Simulation summary

Compound, Symmetry, Case, Method, Remark, Result
Ba1 Pb3 S4, Cmmm, -0.8% uniaxial strain along [010], DFT-PBEsol, -, strain energy 0.744 meV/atom; uniaxial stress (tension positive) -1.115 GPa
Li3 Se2 Te2 V1, Cmm2, -, DFT-r2SCAN, -, cell volume per atom 32.2 Å^3/atom
ZrAgZn2, Fm-3m, -, DFT (LDA), -, bulk modulus 141 GPa
silver aluminium selenide (AgAlSe2), R-3m, -, DFT-r2SCAN, -, heat of formation -0.64 eV per atom
ordered In0.2Ga0.4Al0.4N, I-4m2, -, DFT-PBEsol, doubtful, directionally averaged hole effective mass (harmonic mean) 0.498 m_0
Hf2 S3 Ti1, P-62c, -, DFT-r2SCAN, -, cell volume per atom 16.5 Å^3/atom
Li2NaTaS4, P-42m, +1.5% biaxial strain in the (001) plane, DFT-PBEsol, -, "wavenumber of the lowest-lying optical phonon at the Brillouin zone centre (negative if imaginary) 62.04 cm-1; direction-averaged optical dielectric constant 2.708; n_avg (long-wavelength limit, mean over directions) 1.646; birefringence Δn (ne − no) -0.095"
Rh2PtAl, P4/mmm, -, PET-OMat-S (machine-learned potential), -, wavenumber of the lowest-lying optical phonon at the Brillouin zone centre (negative if imaginary) 110.8 cm-1
Hg2 In2 Sr1, I4/mmm, on the lattice of SrHg2Al2, r2SCAN+rVV10, -, calculated VBM–CBM gap 0.00 eV
O6 Sc2 Sn1 Zn1, R3, -, DFT-PBEsol, without LO-TO splitting, highest Γ-point phonon frequency 633 cm-1
ScInAl2N4, P-4m2, +1.2% biaxial strain in the (100) plane, DFT-PBEsol, -, calculated VBM–CBM gap 1.74 eV
Mo1 S4 Sn1, Cm, +1.5% biaxial strain in the (100) plane, r2SCAN+rVV10, without LO-TO splitting, highest Γ-point phonon frequency 380 cm-1